First-principles data

At the PBE level, HgBe$_3$S$_3$Se (space group No. 156) (remark: doubtful) shows a mean clamped-ion dielectric constant of 6.500.